Relaxed structures from a DFT study of these cases:
- an O vacancy with added 2 H near the interface of orthorhombic Hf0.5Zr0.5O2(100) on amorphous SiO2
- an O vacancy near the interface of orthorhombic Hf0.5Zr0.5O2(100) on amorphous SiO2

They can include metastable forms and reference structures, such as a clean host or a free molecule. Learned potentials proposed many of the starting structures, and made any amorphous part.

A periodic cell (H2Hf25O173Si37Zr25, charge +3, net moment 1 μB), relaxed in HSE06:
262
Lattice="11.3069 0 0 0.0483 11.343 0 0 0 25.8547" pbc="T T T"
O 11.249 10.267 0.028
O 6.779 1.081 0.113
O 2.903 6.04 0.058
O 9.348 1.871 0.204
O 0.401 6.806 0.245
O 4.974 7.687 0.204
O 7.301 8.87 0.264
O 4.935 4.162 0.376
O 2.501 10.973 0.362
Zr 2.452 1.853 0.935
Zr 9.157 4.128 0.906
Hf 1.132 5.016 0.945
Hf 3.597 9.348 1.078
Zr 4.663 5.877 1.24
Zr 11.337 8.596 1.168
Hf 5.949 2.799 1.318
Zr 6.875 10.73 1.255
Hf 10.493 0.612 1.405
Hf 8.263 7.399 1.378
O 8.83 10.754 1.732
O 4.283 1.624 1.757
O 10.953 3.728 1.812
O 6.604 6.221 1.85
O 1.898 8.472 1.883
O 0.968 1.095 2.434
O 7.721 3.339 2.385
O 2.055 3.405 2.433
O 5.375 10.097 2.391
O 9.951 7.934 2.532
O 3.217 5.591 2.6
O 8.918 5.618 2.561
O 4.196 7.923 2.65
O 6.52 1.039 2.704
O 11.07 10.236 2.667
O 0.738 6.166 2.904
O 5.326 4.041 2.984
O 7.54 8.67 2.966
O 3.061 10.74 2.998
O 9.83 1.649 3.064
Zr 4.645 0.518 3.586
Zr 0.299 2.849 3.578
Zr 7.085 5.119 3.611
Zr 2.464 7.331 3.592
Zr 9.307 9.695 3.688
Hf 5.698 8.589 3.94
Hf 7.99 1.825 3.98
Hf 3.466 4.08 3.978
Hf 10.337 6.303 3.986
Hf 1.297 10.882 3.952
O 3.547 1.992 4.44
O 10.39 4.25 4.497
O 5.867 6.531 4.478
O 1.313 8.793 4.509
O 8.149 11.113 4.497
O 0.562 1.283 5.007
O 7.35 3.563 5.027
O 9.629 8.093 5.036
O 5.111 10.343 4.998
O 2.807 5.818 5.113
O 1.721 3.558 5.205
O 8.516 5.829 5.194
O 6.232 1.299 5.294
O 3.994 8.076 5.26
O 10.766 10.375 5.25
O 9.229 2.026 5.724
O 4.719 4.264 5.702
O 0.229 6.522 5.715
O 7.02 8.826 5.653
O 2.516 11.082 5.7
Zr 2.35 1.801 6.242
Zr 9.175 4.073 6.242
Zr 0.114 8.624 6.233
Zr 6.909 10.896 6.231
Zr 4.62 6.333 6.257
Hf 8.167 7.423 6.547
Hf 10.424 0.634 6.578
Hf 5.891 2.877 6.624
Hf 1.407 5.121 6.638
Hf 3.688 9.674 6.575
O 6.471 6.239 7.105
O 8.73 10.845 7.147
O 4.183 1.721 7.151
O 11.007 3.97 7.154
O 1.955 8.562 7.17
O 0.885 1.123 7.59
O 9.931 7.951 7.628
O 5.444 10.242 7.598
O 7.676 3.432 7.682
O 3.182 5.665 7.761
O 8.823 5.68 7.803
O 11.084 10.205 7.809
O 6.588 1.161 7.932
O 2.06 3.377 7.887
O 4.313 7.981 7.858
O 7.572 8.597 8.305
O 9.838 1.727 8.407
O 5.282 3.94 8.415
O 0.809 6.247 8.385
O 3.119 10.8 8.39
Zr 7.016 5.16 8.832
Zr 9.26 9.756 8.838
Zr 4.806 0.645 8.891
Zr 0.259 2.867 8.928
Zr 2.531 7.427 8.852
Hf 10.228 6.411 9.134
Hf 1.261 10.774 9.115
Hf 5.756 8.758 9.201
Hf 8.008 1.907 9.291
Hf 3.402 4.009 9.37
O 5.799 6.637 9.638
O 10.333 4.344 9.749
O 1.211 8.723 9.684
O 8.319 11.263 9.944
O 3.629 1.942 9.997
O 0.682 1.139 10.113
O 9.636 8.178 10.234
O 5.284 10.492 10.167
O 7.403 3.692 10.373
O 8.443 5.981 10.368
O 10.737 10.381 10.363
O 1.658 3.471 10.52
O 2.755 5.833 10.486
O 3.931 8.205 10.517
O 6.291 1.446 10.584
O 4.747 4.319 11.021
O 7.019 8.921 10.955
O 9.279 2.234 11.128
O 11.16 6.519 11.093
Zr 4.673 6.388 11.234
O 2.285 10.708 11.22
Zr 2.226 1.527 11.444
Zr 9.172 4.305 11.431
Zr 0.083 8.671 11.395
Zr 6.793 10.946 11.627
Hf 10.086 0.458 11.666
Hf 8.241 7.548 11.82
Hf 6.054 3.001 11.991
Hf 1.28 5.705 12.085
O 6.486 6.299 12.14
O 1.772 7.807 12.231
Hf 3.312 9.296 12.329
O 11.03 4.208 12.484
O 8.538 11.124 12.539
O 0.367 1.625 12.63
O 9.875 8.228 12.896
O 3.401 1.104 13.014
O 8.839 5.811 12.996
O 11.07 10.329 12.957
O 4.996 10.366 13.014
O 6.074 1.178 13.056
O 4.55 7.491 13.101
O 2.067 3.531 13.168
O 7.58 3.744 13.184
Si 0.467 3.066 13.323
O 4.752 3.399 13.464
Si 6.084 7.124 13.547
O 7.206 8.236 13.542
Si 4.73 0.511 13.707
Si 10.332 9.324 14.003
Si 7.828 5.112 14.067
O 1.073 5.885 14.096
Si 3.399 3.686 14.203
O 2.618 9.58 14.187
O 6.48 5.913 14.578
O 3.443 5.236 14.663
O 11.244 2.974 14.818
O 0.199 8.714 14.942
O 9.164 9.716 15.069
O 4.683 0.722 15.349
Si 2.124 5.947 15.314
Si 1.768 8.898 15.348
O 3.021 2.705 15.44
O 8.643 5.008 15.488
O 2.368 7.465 15.801
O 0.157 0.564 16.043
Si 10.912 2.082 16.09
Si 4.162 1.946 16.294
O 9.321 1.972 16.255
O 5.329 3.085 16.528
O 9.207 7.49 16.547
O 1.883 5.011 16.647
Si 9.321 5.908 16.623
Si 9.051 9.116 16.567
O 1.64 9.835 16.715
O 10.771 5.369 16.912
Si 0.34 10.678 17.078
Si 8.12 1.649 17.275
O 0.303 2.855 17.343
O 7.634 9.427 17.314
O 10.297 9.843 17.377
Si 0.652 4.466 17.511
O 3.596 1.593 17.798
O 7.647 3.17 17.755
Si 6.059 3.604 17.859
H 8.427 4.379 17.988
O 8.592 5.394 18.095
O 6.077 5.201 18.173
H 0.614 1.263 18.375
O 0.525 0.295 18.533
O 8.675 0.856 18.561
Si 7.021 9.043 18.79
Si 7.259 5.927 19.033
O 7.451 7.491 18.995
O 5.513 2.759 19.094
O 0.772 4.572 19.104
O 5.441 9.043 19.153
Si 4.156 1.909 19.317
O 1.399 7.034 19.599
O 0.877 9.562 19.765
O 7.718 10.068 19.819
Si 8.538 0.067 19.975
O 4.541 0.534 20.034
Si 0.305 10.987 20.126
Si 1.244 5.57 20.277
O 3.253 2.742 20.379
O 10.066 10.966 20.399
O 7.439 5.275 20.46
Si 1.619 8.34 20.515
O 3.171 8.744 20.572
Si 4.773 8.837 20.646
O 2.683 5.184 20.858
O 7.997 1.072 21.074
O 1.02 0.546 21.159
O 5.106 4.398 21.208
O 5.371 7.51 21.344
Si 3.576 3.985 21.428
O 0.224 5.649 21.529
Si 4.696 0.231 21.635
O 5.196 10.036 21.642
Si 6.586 4.703 21.737
O 0.855 8.129 21.926
O 7.317 3.359 22.192
O 5.76 1.208 22.343
Si 7.273 1.762 22.33
O 3.298 0.435 22.354
Si 1.747 0.713 22.611
Si 0.419 6.754 22.728
O 6.508 5.808 22.9
Si 5.529 7.102 22.919
O 3.361 3.763 23.013
O 1.435 2.191 23.154
O 4.115 6.811 23.599
O 10.397 6.773 23.629
O 8.07 1.427 23.694
O 1.653 6.441 23.693
O 1.269 10.953 23.665
O 6.241 8.294 23.754
Si 2.542 2.915 24.142
Si 2.846 7.049 24.621
O 3.352 1.787 24.938
Si 7.964 1.913 25.221
Si 10.227 6.457 25.237
O 2.692 8.557 25.169
Si 5.923 8.723 25.264
Si 1.187 11.111 25.263
O 1.903 3.616 25.496
O 10.729 4.824 25.505
O 7.49 3.414 25.595
O 5.254 10.144 25.643
O 0.632 1.236 25.766
O 8.682 5.903 25.799
O 9.725 7.989 25.84

A periodic cell (H2Hf25O173Si37Zr25, charge +2), relaxed in HSE06:
262
Lattice="11.3069 0 0 0.0483 11.343 0 0 0 25.8547" pbc="T T T"
O 9.685 7.987 0.021
O 2.877 6.013 0.148
O 11.201 10.27 0.058
O 6.743 1.072 0.176
O 4.951 7.667 0.246
O 9.309 1.88 0.277
O 0.344 6.784 0.322
O 7.265 8.853 0.282
O 4.899 4.136 0.418
O 2.455 10.934 0.373
Zr 2.426 1.835 0.944
Zr 9.12 4.119 0.938
Hf 1.095 4.976 0.939
Hf 3.551 9.293 1.044
Zr 11.289 8.598 1.191
Zr 4.641 5.85 1.278
Zr 6.829 10.702 1.279
Hf 10.463 0.602 1.432
Hf 5.918 2.78 1.359
Hf 8.227 7.394 1.402
O 4.247 1.614 1.805
O 10.913 3.714 1.848
O 8.788 10.74 1.77
O 6.581 6.205 1.88
O 1.851 8.466 1.902
O 7.688 3.328 2.435
O 5.332 10.093 2.426
O 0.927 1.088 2.466
O 2.021 3.399 2.456
O 3.209 5.586 2.65
O 8.884 5.607 2.593
O 9.908 7.928 2.564
O 4.151 7.926 2.673
O 11.03 10.225 2.699
O 6.485 1.023 2.753
O 0.708 6.151 2.946
O 5.296 4.031 3.019
O 7.492 8.669 2.993
O 3.017 10.749 3.046
O 9.791 1.63 3.109
Zr 4.597 0.507 3.61
Zr 0.259 2.842 3.601
Zr 7.05 5.112 3.635
Zr 2.415 7.32 3.598
Zr 9.259 9.691 3.71
Hf 7.953 1.812 4.01
Hf 3.428 4.069 3.999
Hf 10.3 6.295 4.002
Hf 5.646 8.589 3.962
Hf 1.258 10.878 3.977
O 3.514 1.983 4.49
O 10.348 4.244 4.537
O 5.828 6.532 4.49
O 1.277 8.791 4.54
O 8.116 11.105 4.554
O 0.515 1.272 5.028
O 5.069 10.339 5.044
O 7.308 3.556 5.066
O 2.76 5.808 5.114
O 9.579 8.086 5.063
O 1.679 3.544 5.23
O 8.467 5.826 5.224
O 6.193 1.289 5.346
O 3.951 8.074 5.297
O 10.716 10.364 5.276
O 4.693 4.258 5.717
O 0.19 6.531 5.719
O 6.972 8.824 5.69
O 2.479 11.083 5.737
O 9.18 2.028 5.763
Zr 0.076 8.612 6.248
Zr 2.312 1.79 6.266
Zr 9.107 4.083 6.272
Zr 4.582 6.326 6.26
Zr 6.852 10.882 6.273
Hf 10.361 0.62 6.578
Hf 5.865 2.874 6.647
Hf 1.367 5.126 6.628
Hf 8.125 7.422 6.573
Hf 3.651 9.67 6.616
O 6.426 6.257 7.128
O 4.133 1.764 7.227
O 10.943 3.989 7.189
O 1.895 8.62 7.221
O 8.67 10.84 7.205
O 0.808 1.12 7.579
O 7.63 3.437 7.727
O 3.14 5.653 7.682
O 9.879 7.962 7.662
O 5.402 10.232 7.67
O 8.779 5.686 7.841
O 11.023 10.193 7.823
O 1.988 3.378 7.917
O 4.251 7.984 7.911
O 6.527 1.155 7.991
O 0.759 6.298 8.327
O 9.775 1.749 8.434
O 5.262 3.983 8.408
O 7.517 8.57 8.355
O 3.073 10.84 8.404
Zr 4.748 0.627 8.948
Zr 0.165 2.874 8.897
Zr 6.949 5.238 8.888
Zr 2.497 7.403 8.878
Zr 9.203 9.732 8.866
Hf 1.206 10.761 9.078
Hf 10.212 6.418 9.167
Hf 7.936 1.943 9.328
Hf 3.444 4.014 9.288
Hf 5.702 8.7 9.294
O 5.704 6.62 9.704
O 1.303 8.788 9.805
O 10.359 4.377 9.851
O 3.559 1.951 10.037
O 8.318 11.286 10.017
O 0.673 1.148 10.067
O 2.735 5.767 10.231
O 9.631 8.165 10.28
O 5.163 10.459 10.27
O 7.316 3.726 10.408
O 8.424 5.993 10.405
O 10.725 10.365 10.354
O 6.219 1.463 10.636
O 1.577 3.473 10.56
O 3.862 8.163 10.633
O 4.683 4.293 11.009
O 0.075 6.586 10.969
O 7.028 8.982 10.963
O 9.157 2.226 11.138
O 2.388 10.862 11.288
Zr 2.104 1.527 11.413
Zr 4.476 6.346 11.44
Zr 0.055 8.674 11.438
Zr 9.046 4.302 11.499
Hf 9.929 0.408 11.643
Zr 6.754 10.985 11.654
Hf 1.196 5.172 11.75
Hf 8.221 7.566 11.864
Hf 5.989 3.092 12.055
O 6.378 6.379 12.175
Hf 3.434 9.46 12.359
O 10.855 3.972 12.507
O 0.239 1.466 12.587
O 1.804 8.13 12.578
O 8.434 11.133 12.625
O 2.932 5.851 12.802
O 9.883 8.194 12.922
O 10.949 10.321 12.896
O 8.79 5.828 12.995
O 6.085 1.332 13.145
O 5.058 10.526 13.094
O 1.858 3.272 13.203
O 7.508 3.828 13.232
O 4.608 7.741 13.218
O 3.456 1.344 13.253
Si 0.232 2.841 13.411
O 4.589 3.604 13.502
O 7.254 8.305 13.537
O 0.686 5.963 13.598
Si 6.105 7.223 13.604
Si 1.978 6.87 13.705
Si 4.849 0.599 13.883
Si 3.275 2.879 13.959
Si 10.306 9.332 14.035
Si 7.86 5.168 14.182
O 2.73 9.942 14.198
O 6.514 6.017 14.631
O 11.021 2.707 14.876
O 0.302 8.857 14.85
O 2.427 7.514 15.117
O 9.176 9.664 15.131
Si 1.867 9.073 15.244
O 4.764 0.832 15.477
O 2.948 2.643 15.498
O 8.741 5.032 15.518
O 0.428 0.446 16.046
Si 11.128 1.925 16.301
Si 4.15 2.05 16.434
O 9.437 7.434 16.489
O 5.193 3.27 16.565
Si 9.506 5.836 16.729
Si 9.193 9.031 16.65
O 1.787 9.665 16.749
O 9.641 1.706 16.826
O 11.026 5.315 16.787
H 2.442 5.867 17.064
O 2.295 4.933 17.22
Si 0.536 10.62 17.193
O 0.678 2.876 17.259
O 10.456 9.777 17.366
O 7.586 3.058 17.464
O 7.789 9.26 17.456
Si 0.804 4.448 17.619
Si 6.142 3.64 17.822
O 3.653 1.593 17.895
Si 8.712 2.101 18.081
O 6.273 5.218 18.145
O 8.866 5.479 18.166
O 0.753 0.11 18.549
O 8.028 0.751 18.65
Si 7.128 8.903 18.923
Si 7.532 5.803 19.017
O 5.572 2.841 19.101
H 9.493 2.768 19.13
O 0.556 4.534 19.216
O 7.502 7.38 19.233
O 5.513 8.989 19.184
Si 4.26 1.947 19.383
O 1.318 6.983 19.691
Si 8.415 0 20.028
O 7.802 9.88 20.016
Si 0.296 11.011 20.025
O 4.681 0.586 20.113
O 0.631 9.454 20.066
O 10.04 11.225 20.167
Si 1.13 5.51 20.348
O 3.313 2.724 20.445
O 3.131 8.752 20.445
O 7.536 5.08 20.454
Si 1.587 8.298 20.594
Si 4.736 8.802 20.618
O 2.577 5.12 20.927
O 0.949 0.518 21.178
O 7.934 0.911 21.246
O 5.073 4.478 21.228
O 5.241 7.467 21.377
Si 3.569 3.988 21.457
O 0.151 5.596 21.635
Si 4.679 0.189 21.691
Si 6.597 4.661 21.702
O 5.119 9.98 21.661
O 1.065 7.997 22.103
O 7.188 3.277 22.262
O 3.249 0.393 22.355
Si 7.206 1.684 22.424
O 5.711 1.095 22.54
Si 1.694 0.677 22.581
Si 0.449 6.668 22.818
O 6.543 5.798 22.859
Si 5.5 7.037 22.914
O 3.382 3.73 23.055
O 1.427 2.152 23.186
O 4.117 6.7 23.67
O 10.408 6.791 23.696
O 1.227 10.939 23.686
O 8.062 1.413 23.779
O 1.621 6.246 23.837
O 6.192 8.24 23.772
Si 2.538 2.878 24.145
Si 2.835 6.954 24.653
O 3.339 1.767 24.987
O 2.67 8.476 25.177
Si 7.929 1.907 25.28
Si 10.196 6.449 25.275
Si 5.891 8.691 25.269
Si 1.142 11.107 25.268
O 1.881 3.584 25.511
O 10.687 4.802 25.534
O 7.447 3.406 25.659
O 5.219 10.113 25.662
O 0.597 1.227 25.802
O 8.652 5.898 25.837

A periodic cell (H2Hf25O173Si37Zr25, charge +1, net moment 1 μB), relaxed in HSE06:
262
Lattice="11.3069 0 0 0.0483 11.343 0 0 0 25.8547" pbc="T T T"
O 9.7 7.975 0.018
O 11.21 10.252 0.055
O 6.75 1.062 0.173
O 2.892 5.996 0.152
O 4.968 7.643 0.238
O 9.319 1.876 0.271
O 0.363 6.78 0.312
O 7.281 8.843 0.264
O 4.912 4.133 0.406
O 2.463 10.918 0.363
Zr 2.422 1.829 0.95
Zr 9.124 4.116 0.947
Hf 1.106 4.973 0.956
Hf 3.567 9.284 1.043
Zr 11.299 8.587 1.202
Zr 4.653 5.836 1.298
Zr 6.838 10.687 1.278
Hf 10.465 0.597 1.435
Hf 5.921 2.777 1.36
Hf 8.235 7.388 1.402
O 4.247 1.614 1.787
O 10.918 3.708 1.845
O 8.794 10.743 1.756
O 6.595 6.201 1.876
O 1.867 8.457 1.882
O 7.691 3.324 2.43
O 2.022 3.397 2.449
O 5.323 10.086 2.402
O 0.933 1.086 2.459
O 3.2 5.581 2.65
O 8.893 5.604 2.589
O 9.909 7.926 2.562
O 6.48 1.019 2.748
O 4.159 7.913 2.659
O 11.032 10.225 2.693
O 0.708 6.153 2.933
O 5.295 4.046 3.002
O 7.492 8.686 2.965
O 3.017 10.748 3.032
O 9.795 1.629 3.102
Zr 4.593 0.506 3.608
Zr 0.26 2.843 3.611
Zr 7.06 5.113 3.647
Zr 2.425 7.324 3.607
Zr 9.267 9.692 3.718
Hf 7.954 1.81 4.016
Hf 3.432 4.074 4.012
Hf 10.308 6.296 4.013
Hf 5.653 8.59 3.957
Hf 1.26 10.879 3.978
O 3.519 1.989 4.472
O 10.355 4.244 4.527
O 5.839 6.535 4.479
O 1.266 8.793 4.508
O 8.116 11.105 4.536
O 0.518 1.278 5.027
O 5.075 10.342 5.024
O 7.308 3.558 5.058
O 2.762 5.814 5.115
O 9.581 8.091 5.054
O 1.689 3.547 5.236
O 8.478 5.824 5.22
O 6.205 1.292 5.346
O 3.957 8.078 5.267
O 10.723 10.373 5.274
O 4.697 4.266 5.712
O 0.195 6.533 5.716
O 6.978 8.826 5.667
O 2.484 11.091 5.716
O 9.184 2.029 5.753
Zr 2.312 1.794 6.276
Zr 9.114 4.08 6.287
Zr 4.58 6.34 6.271
Zr 0.081 8.626 6.26
Zr 6.862 10.885 6.279
Hf 10.369 0.629 6.599
Hf 1.367 5.133 6.648
Hf 8.128 7.429 6.579
Hf 3.654 9.678 6.604
Hf 5.863 2.878 6.656
O 6.428 6.253 7.118
O 1.922 8.577 7.147
O 4.134 1.762 7.196
O 10.946 3.991 7.177
O 8.68 10.85 7.186
O 0.823 1.137 7.593
O 9.893 7.966 7.641
O 5.405 10.242 7.645
O 7.627 3.444 7.721
O 3.146 5.663 7.689
O 8.778 5.695 7.836
O 11.039 10.218 7.828
O 1.983 3.399 7.945
O 4.271 7.988 7.874
O 6.521 1.169 7.99
O 0.761 6.287 8.337
O 7.526 8.583 8.325
O 9.773 1.769 8.42
O 5.25 3.976 8.42
O 3.071 10.833 8.373
Zr 4.739 0.643 8.948
Zr 0.169 2.884 8.937
Zr 6.948 5.23 8.893
Zr 2.5 7.435 8.866
Zr 9.228 9.747 8.878
Hf 1.219 10.824 9.136
Hf 10.21 6.432 9.166
Hf 7.935 1.936 9.344
Hf 3.43 4.038 9.329
Hf 5.711 8.719 9.273
O 5.706 6.619 9.689
O 1.241 8.783 9.686
O 10.334 4.373 9.834
O 3.54 1.975 9.995
O 8.32 11.295 9.986
O 0.641 1.212 10.103
O 9.615 8.169 10.236
O 5.183 10.478 10.231
O 2.732 5.826 10.258
O 7.302 3.723 10.416
O 8.417 5.99 10.391
O 10.726 10.383 10.365
O 6.208 1.469 10.641
O 1.606 3.539 10.637
O 3.897 8.201 10.558
O 7.027 8.98 10.94
O 4.662 4.311 11.05
O 11.318 6.569 11.002
O 9.169 2.237 11.137
O 2.308 10.863 11.152
Zr 4.482 6.404 11.422
Zr 0.124 8.675 11.447
Zr 2.167 1.558 11.496
Zr 9.044 4.303 11.485
Hf 9.972 0.427 11.654
Zr 6.735 10.983 11.679
Hf 1.217 5.26 11.805
Hf 8.236 7.581 11.826
Hf 5.936 3.072 12.083
O 6.393 6.399 12.152
O 1.81 8.212 12.339
Hf 3.352 9.474 12.296
O 10.855 4.016 12.524
O 0.266 1.508 12.615
O 8.444 11.155 12.597
O 3.008 5.797 12.841
O 9.885 8.213 12.887
O 10.959 10.355 12.934
O 3.443 1.175 13.026
O 8.786 5.835 12.985
O 6.063 1.316 13.145
O 5.094 10.469 13.053
O 7.471 3.837 13.225
O 4.612 7.741 13.186
O 1.85 3.345 13.307
Si 0.239 2.885 13.427
O 7.277 8.324 13.515
O 4.566 3.543 13.591
Si 6.114 7.258 13.566
O 0.766 5.913 13.736
Si 4.755 0.575 13.775
Si 10.318 9.319 14.016
Si 7.831 5.181 14.144
Si 2.222 6.3 14.197
O 2.701 9.906 14.16
Si 3.173 3.49 14.302
O 6.503 6.048 14.611
O 0.293 8.776 14.827
O 10.98 2.711 14.886
O 2.872 4.978 15.142
O 9.191 9.641 15.127
O 2.505 7.502 15.199
Si 1.856 9.017 15.182
O 4.711 0.727 15.403
O 2.865 2.493 15.53
O 8.71 5.014 15.489
O 0.383 0.391 16.018
H 2.565 4.881 16.078
Si 11.027 1.839 16.252
Si 4.11 1.882 16.385
O 5.077 3.188 16.546
O 9.421 7.404 16.494
Si 9.194 9.008 16.635
O 9.534 1.566 16.743
Si 9.464 5.808 16.696
O 1.783 9.626 16.693
O 10.996 5.273 16.779
Si 0.544 10.563 17.161
O 0.494 2.768 17.322
O 7.51 2.965 17.361
O 7.789 9.24 17.445
O 10.459 9.73 17.372
Si 0.697 4.339 17.623
Si 6.083 3.56 17.759
O 3.661 1.45 17.88
Si 8.63 2.013 18
O 6.23 5.137 18.088
O 8.826 5.413 18.125
O 0.796 0.043 18.522
O 7.945 0.706 18.66
Si 7.128 8.868 18.904
H 9.432 2.722 19.006
Si 7.482 5.742 18.961
O 5.549 2.774 19.061
O 0.599 4.513 19.22
O 7.44 7.32 19.162
O 5.521 8.997 19.204
Si 4.251 1.863 19.357
O 1.34 6.972 19.694
O 7.856 9.805 20.005
Si 0.301 10.991 19.995
Si 8.459 11.296 20.015
O 4.695 0.536 20.13
O 0.6 9.427 20.089
O 10.046 11.255 20.084
O 3.297 2.672 20.397
O 7.508 5.034 20.402
Si 1.168 5.505 20.353
O 3.13 8.761 20.448
Si 1.59 8.293 20.6
Si 4.738 8.792 20.632
O 2.618 5.085 20.885
O 0.943 0.49 21.163
O 5.081 4.388 21.208
O 7.935 0.819 21.268
Si 3.571 3.922 21.431
O 5.232 7.443 21.373
O 0.189 5.571 21.637
Si 4.679 0.164 21.714
Si 6.601 4.607 21.672
O 5.119 9.954 21.696
O 1.081 7.975 22.107
O 7.225 3.231 22.214
O 3.24 0.386 22.348
Si 7.22 1.642 22.424
O 5.713 1.08 22.548
Si 1.679 0.658 22.575
O 6.547 5.753 22.816
Si 0.471 6.646 22.829
Si 5.509 6.998 22.907
O 3.362 3.682 23.023
O 1.403 2.133 23.173
O 4.134 6.651 23.665
O 10.425 6.769 23.692
O 1.222 10.921 23.681
O 8.071 1.397 23.782
O 1.647 6.221 23.834
O 6.209 8.193 23.766
Si 2.517 2.855 24.14
Si 2.86 6.93 24.659
O 3.321 1.744 24.972
O 2.702 8.459 25.154
Si 7.936 1.899 25.285
Si 10.21 6.438 25.28
Si 5.904 8.666 25.261
Si 1.147 11.091 25.268
O 1.879 3.576 25.502
O 10.698 4.797 25.539
O 5.232 10.091 25.637
O 7.454 3.399 25.651
O 0.6 1.212 25.794
O 8.66 5.891 25.83
